{"formula": "Y₂Mo₂O₇", "sg": "#88", "case": "bands: r2scan, kelvin: 600", "xc": "r2SCAN+DMFT on the frontier bands at 600 K", "instantaneous local moment √⟨m_z²⟩ from DMFT for the frontier bands [Bohr magnetons]": 1.99}